- Ta3NbC4 in Pmm2, +1% uniaxial strain along [001]: PBE unit-cell edge length a 3.045 Å, unit-cell parameter b 5.748 Å, lattice parameter c 5.346 Å, crystallographic density D_x 12.13 g/cm3, average nearest-neighbor distance ⟨d_NN⟩ 2.276 Å, shortest Nb–neighbor distance in the first coordination shell 2.282 Å
- Co₃AsO₇ in R3m: PBE+U unit-cell edge length a 8.058 Å, lattice parameter c 6.990 Å